{"formula": "potassium zinc antimonide K4ZnSb2", "sg": "C222_1, orthorhombic", "xc": "WC", "remark": "without LO-TO splitting", "highest-frequency Γ mode without LO–TO splitting [cm^-1]": 294}
{"formula": "Ga3AlP4", "sg": "R3m", "case": "+4.5% shear strain between [1-100] and [11-20]", "xc": "GGA-PBEsol", "strain energy [meV/atom]": 7.110, "shear stress [GPa]": 2.502}